| Compound | Symmetry | System | Theory | Remark | Result |
|---|---|---|---|---|---|
| Bi2O8Sb4Te | P-1 | - | BEEF-vdW | - | reciprocal of the direction-averaged inverse hole effective mass 1.048 mₑ |
| ordered Li3Sb0.25As0.75 | Pm-3m | - | DFT-r2SCAN | - | reciprocal of the direction-averaged inverse hole effective mass 0.342 mₑ; energy relative to the composition-weighted average of Li3Sb and Li3As in their Fm-3m forms 9.971 meV atom⁻¹ |
| LiSrSb | P4/nmm | - | SOGGA | doubtful | reciprocal of the direction-averaged inverse hole effective mass 0.252 mₑ |
| CFO3RbSr | P-6m2 | - | DFT-PBEsol | doubtful | reciprocal of the direction-averaged inverse hole effective mass 1.854 mₑ |
| CSi6Sn3 | Cm | - | DFT-HSE06 | - | reciprocal of the direction-averaged inverse hole effective mass 0.186 mₑ |
| AlB4N5 | I-4m2 | - | TPSS | doubtful | reciprocal of the direction-averaged inverse hole effective mass 0.930 mₑ |
| ordered In0.8Al0.2As | I-4 | - | DFT-r2SCAN | - | reciprocal of the direction-averaged inverse hole effective mass 0.097 mₑ |
| Ag2Cu2TiSe4 | I-42m | - | DFT-r2SCAN | - | reciprocal of the direction-averaged inverse hole effective mass 0.821 mₑ |
| AgO2Sc | P6_3/mmc | +0.5% biaxial strain in the (0001) plane | DFT-PBEsol | - | reciprocal of the direction-averaged inverse hole effective mass 1.578 mₑ; strain energy E_s 0.371 meV atom⁻¹; average in-plane stress (tensile positive) 1.158 GPa |
| GeMg2O4 | P-3m1 | - | HLE17 | - | reciprocal of the direction-averaged inverse hole effective mass 3.784 mₑ |
| AgTe2Y | R3m | - | DFT-PBEsol | - | reciprocal of the direction-averaged inverse hole effective mass 0.358 mₑ; elastic stiffness coefficient c11 40.34 GPa; elastic stiffness coefficient c12 25.73 GPa; elastic stiffness coefficient c13 12.50 GPa; elastic stiffness coefficient c33 24.37 GPa |
| Ag3Ga2InS6 | C2/m | - | DFT-PBEsol | doubtful: it relaxed to a cell whose proportions differ from the given one's by over 8% | reciprocal of the direction-averaged inverse hole effective mass 0.590 mₑ; G_VRH 14.44 GPa; Young's modulus E in the Hill approximation 40.48 GPa; frequency of the highest optical mode at Γ in the computed cell 393.8 1/cm; energy relative to the composition-weighted average of AgGaS2 and AgInS2 in their R-3m forms 6.108 meV atom⁻¹; isotropic Poisson ratio (VRH) 0.402 |
| rutile O2Sn | P4_2/mnm | - | DFT-PBEsol | - | reciprocal of the direction-averaged inverse hole effective mass 1.390 mₑ |
| BiCdF6Li | P3 | - | r2SCAN+D3(BJ)+SOC | - | reciprocal of the direction-averaged inverse hole effective mass 1.673 mₑ |
| CaCdHf2O6 | Imm2 | - | DFT-r2SCAN | doubtful | reciprocal of the direction-averaged inverse hole effective mass 1.077 mₑ |
| GaAl4P5 | I-4 | - | AM05 | - | reciprocal of the direction-averaged inverse hole effective mass 0.313 mₑ |
| CsNaSe | P4_2/mmc | - | DFT-PBEsol | - | reciprocal of the direction-averaged inverse hole effective mass 1.673 mₑ |
| K5H4F | R-3m | - | DFT-r2SCAN | - | reciprocal of the direction-averaged inverse hole effective mass 2.395 mₑ |
| ClH6IO2 | R3m | - | TM | doubtful | reciprocal of the direction-averaged inverse hole effective mass 2.103 mₑ |
| Br4Cs2Mg | I4/mmm | - | vdW-DF-C09 | doubtful | reciprocal of the direction-averaged inverse hole effective mass 1.494 mₑ |
| ordered Sn0.25Ge0.5Si0.25O2 | Immm | - | DFT-PBEsol | - | reciprocal of the direction-averaged inverse hole effective mass 1.318 mₑ; G_VRH 116.9 GPa; Young's modulus E in the Hill approximation 298.5 GPa; isotropic Poisson ratio (VRH) 0.276; longitudinal sound velocity v_l (polycrystalline) 7.963 km s⁻¹ |
| Ba3MgSe4 | Pm-3m | - | DFT-r2SCAN | - | reciprocal of the direction-averaged inverse hole effective mass 0.418 mₑ |
| Br6KPb2Tl | R3 | - | DFT-r2SCAN | - | reciprocal of the direction-averaged inverse hole effective mass 0.430 mₑ |
| NaLiH6PtO6 | P3 | - | r2SCAN+D3(BJ) | doubtful | reciprocal of the direction-averaged inverse hole effective mass 3.016 mₑ |
| SrCu2SiS3Se | P1 | - | TASK | - | reciprocal of the direction-averaged inverse hole effective mass 1.380 mₑ |
| Fe2BiNbO6 | R3 | - | r2SCAN+rVV10 | - | reciprocal of the direction-averaged inverse hole effective mass 7.918 mₑ; largest atomic spin magnetic moment 3.610 Bohr magnetons |
| ordered Cd0.25Hg0.75Te0.5Se0.5 | C2 | - | HISS | - | reciprocal of the direction-averaged inverse hole effective mass 0.115 mₑ; energy relative to the composition-weighted average of CdHg3Se4 and CdHg3Te4 in their I-42m forms 7.912 meV atom⁻¹ |
| Cs2F4InRb | P2/m | - | WC | doubtful | reciprocal of the direction-averaged inverse hole effective mass 1.671 mₑ |
| Al2O6Sr3 | I4/mmm | - | TM | - | reciprocal of the direction-averaged inverse hole effective mass 1.086 mₑ |
| Sr3SnSe4 | Cmmm | - | TM | - | reciprocal of the direction-averaged inverse hole effective mass 0.769 mₑ |
| PtSnS | Pca21 | - | DFT-r2SCAN | doubtful | reciprocal of the direction-averaged inverse hole effective mass 0.397 mₑ |
| AlCrS3 | Cmc2_1 | - | DFT-r2SCAN | - | reciprocal of the direction-averaged inverse hole effective mass 5.142 mₑ; largest atomic spin magnetic moment 2.894 Bohr magnetons |